With r²SCAN, we obtain for an In atom (bonded to 6 O; 2.80 Å from the defect) at interstitial H (charge -1; as H on metal; nearest metals Ga at 1.7 Å, Ga at 1.8 Å, Ga at 2.5 Å, In at 2.8 Å and Ga at 3.2 Å) in amorphous InGaZnO4 (cooled at 270 K/ps) (remark: not checked against measurements; a learned potential made the glass; usually not the lowest form at this charge; includes a lasting rearrangement of the glass; without the cell's charged background, about 0.2 eV higher per unit of positive charge; with the core hole its sign may differ) an In 1s XPS binding energy shift (initial-state approximation) referenced to the mean of all In sites in the defect-free film of 0.24 eV and an initial-state contribution to the In 1s binding energy shift, referenced to the same atom with no defect present of 0.31 eV.